Computed values

Sc2MgZrC in P4/mmm, No. 123 by r²SCAN -> absolute value of the nuclear quadrupole coupling constant of magnesium 0.493 MHz, highest nuclear quadrupole resonance frequency of magnesium 0.148 MHz, EFG V_zz (Zr) -23.1 ×10²¹ V/m², EFG asymmetry (Zr) 0.00, absolute value of the nuclear quadrupole coupling constant of zirconium 98.3 MHz, highest nuclear quadrupole resonance frequency of zirconium 29.5 MHz
GeCl2 in C2/c, No. 15 by r²SCAN+rVV10 -> absolute value of the nuclear quadrupole coupling constant of chlorine 25.5 MHz, highest nuclear quadrupole resonance frequency of chlorine 14.3 MHz
C36H26Cl2N2O8 in P-1, No. 2 by r²SCAN+rVV10 -> absolute value of the nuclear quadrupole coupling constant of chlorine 68.2 MHz, highest nuclear quadrupole resonance frequency of chlorine 34.2 MHz
Ti4MoC4N in R-3m, No. 166 by r²SCAN -> absolute value of the nuclear quadrupole coupling constant of nitrogen 0.174 MHz, highest nuclear quadrupole resonance frequency of nitrogen 0.131 MHz
KSbCl4 in C2/c by r²SCAN+rVV10 -> absolute value of the nuclear quadrupole coupling constant of antimony 243 MHz, highest nuclear quadrupole resonance frequency of antimony 72.3 MHz
Rh3ZnGa2 in P-3m1, No. 164 by r²SCAN -> absolute value of the nuclear quadrupole coupling constant of gallium 2.14 MHz, highest nuclear quadrupole resonance frequency of gallium 1.07 MHz
CsK2LiH4 in Cmcm, No. 63 by r²SCAN -> absolute value of the nuclear quadrupole coupling constant of potassium 1.14 MHz, highest nuclear quadrupole resonance frequency of potassium 0.631 MHz, EFG V_zz (Li) -0.143 ×10²¹ V/m², EFG asymmetry (Li) 0.39, absolute value of the nuclear quadrupole coupling constant of lithium 0.138 MHz, highest nuclear quadrupole resonance frequency of lithium 0.071 MHz
La2CoNiSi4 in Amm2 by r²SCAN -> absolute value of the nuclear quadrupole coupling constant of nickel 6.23 MHz, highest nuclear quadrupole resonance frequency of nickel 3.40 MHz
Au5InSb2 in P21/m by r²SCAN -> absolute value of the nuclear quadrupole coupling constant of antimony 139 MHz, highest nuclear quadrupole resonance frequency of antimony 41.5 MHz
Cs2NaFeH6 in P-3m1, No. 164 by r²SCAN -> absolute value of the nuclear quadrupole coupling constant of hydrogen 0.056 MHz, highest nuclear quadrupole resonance frequency of hydrogen 0.045 MHz
RuH2Cl6 in C2/c, No. 15 by r²SCAN+rVV10 -> absolute value of the nuclear quadrupole coupling constant of hydrogen 0.155 MHz, highest nuclear quadrupole resonance frequency of hydrogen 0.117 MHz
Ca4MgAg3 in P4/mmm by r²SCAN -> absolute value of the nuclear quadrupole coupling constant of magnesium 0.698 MHz, highest nuclear quadrupole resonance frequency of magnesium 0.210 MHz